Computed values

A (110)-oriented surface of cubic boron antimonide (3.7 Å film) was studied in r2SCAN+D3(BJ), where its computed energy band gap equals 0.91 eV.
A (11-20) film of LaCuO2 (about 8 Å thick, with In for the outermost La) was studied in HSEsol, where its computed energy band gap equals 2.71 eV.
Within DFT (PBE), a (10-10)-oriented surface of hexagonal indium mononitride (12.3 Å film) is found to have a conduction band minimum below the vacuum level of 4.67 eV. Experiment gives InN (P63mc) an electron affinity of 5.7 eV.
Within SevenNet-0+D3(BJ) (machine-learned potential), K3RbNa4Te4 [P-43m] is found to have an aggregate shear-wave velocity VS of 1.043 km s⁻¹ and a Debye temperature derived from elastic moduli of 103.9 K.
Within DFT (r2SCAN), cubic Ca3AsBr3 [Pm-3m] is found to have a ΔHf of -2.13 eV per atom.
Within HSE06@PBE, neutral O_i in monoclinic Mg3Zn5S4Se4 [Pm] (32-atom cell) is found to have a computed maximum gap around the Fermi energy of 2.768 eV and a computed HOMO-LUMO gap of 2.768 eV.
trigonal Hf2ZrSe6 [P-3m1] was studied in PBE+D3(BJ), where its unit-cell parameter a equals 3.722 Å and its cell length c equals 18.20 Å.
Y substituting for Ca (next to 4 Pb and 8 Sn) in Ca2Pb3Sn3 [P-4m2] (25% Y) was studied in DFT (PBEsol) (remark: doubtful), where its density of electronic states g(E) within roughly 0.4 eV on either side of the Fermi level equals 0.458 states/eV per atom.